First-principles data

Formula	Case	Theory	Remark	Enthalpy at 298 K relative to the separated reactants [kJ/mol]
product complex of the gas-phase ligand exchange SiHCl3 + Al(N(CH3)2)3 → SiCl3N(CH3)2 + AlH(N(CH3)2)2	singlet	r2SCAN-D4//ωB97X-D3(BJ)	not checked against measurements	-50.5
the reactant complex of the gas-phase ligand exchange Cu(iPr-amd) + AlH(CH3)2 → CuH + Al(iPr-amd)(CH3)2	singlet; iPr-amd: N,N'-diisopropylacetamidinate	PBE0-D3(BJ)//ωB97X-D3(BJ)	not checked against measurements	-241.3